According to PBEsol, FeCoPtNi in Pmmm (+1.6% biaxial strain in the (010) plane, other dimensions held) (remark: doubtful) has an elastic strain energy of 9.070 meV per atom.
According to PBE, Na2TaNbO6 in R3 has a G_VRH of 58.20 GPa, a Young's modulus E in the Hill approximation of 149.4 GPa, an elastic tensor component C11 of 218.0 GPa, an elastic tensor component C12 of 71.68 GPa and an elastic tensor component C13 of 65.43 GPa.
At the r2SCAN+D3(BJ) level, MgCd2SnO4 in Amm2 (-2% uniaxial strain along [010]) shows a harmonic mean of the directional hole effective masses of 0.637 mₑ, an elastic strain energy of 1.449 meV per atom and a uniaxial stress (tension positive) of -1.453 GPa.
At the revPBE level, YGaAl2N4 in No. 156 shows a volume of 13.0 Å3/atom.